fluorinated monoclinic HfO2(001) surface with 7.6 bridging F atoms per nm², surface Hf atom (bonded to 4 O and 2 F, and to O of the adsorbate; 0.9 Å below the adsorbate-free surface's top heavy atom) beside intact adsorbed MoO2Cl2, surface coverage 0.95 nm⁻² by r2SCAN ΔSCF on r2SCAN+rVV10 geometries (remark: its lab check passed, but had no case like this; one of several forms of this termination; the surface is metastable, as it has a lower form; partly dissociated, with a bond stretched by over 18%; its calibration, in a metal, may not carry over; less sure for a transition metal in a compound) -> binding energy Eb of the hafnium 4f7/2 level with respect to the vacuum level of the surface without adsorbates (calibrated to one measured line) 22.65 eV